La4Ni3CO7 (space group C2) (middle pair) was studied in DFT (r2SCAN), where its shortest C–C distance equals 3.416 angstrom.
Within r²SCAN+rVV10, Al(As)× (next to 1 Al, 1 Ga and 2 In) in indium gallium aluminum arsenide In2GaAl3As6 (space group P31m) (36-atom cell) (remark: doubtful) is found to have a net μ_spin per cell of 0.250 μ_B and a largest atomic spin magnetic moment of 0.033 μ_B.
Within EAM (force field), TaPt8 intermetallic (space group I4/mmm) is found to have a frequency of the lowest Γ-point optical mode (negative values denote imaginary frequencies) of 76.49 cm-1.
V(Te)× (3-fold site) in zirconium indium telluride Zr4InTe8 (space group R-3m) (26-atom cell, from the pure elements) was studied in PET-OMAD-S (machine-learned potential), where its formation enthalpy equals 2.8 eV.
Rb2CuF5 (space group P4/mmm) was studied in DFT (r2SCAN), where its lattice constant a equals 6.168 angstrom and its unit cell dimension c equals 3.838 angstrom.
A neutral Cu-on-Fe antisite in AgCuFe2O4 (space group P-6m2) (32-atom cell, from the pure elements) was studied in DFT (PBEsol) (remark: doubtful: it relaxed to a cell whose proportions differ from the given one's by over 8%), where its formation enthalpy equals 1.8 eV.
Within r²SCAN+SOC, Zr2Pt9Sn intermetallic (space group P4/mmm) is found to have a mean density of states in a window of roughly ±0.4 eV centred on E_F of 0.236 states/eV per atom.
Within HSE12s, a (001) surface slab of titanium ruthenium arsenide Ti5Ru6As (about 13 Å thick (on the ordered crystal's own axes), with Hf for the outermost Ti) is found to have a mean density of states in a window of roughly ±0.2 eV centred on E_F of 0.406 states/eV per atom.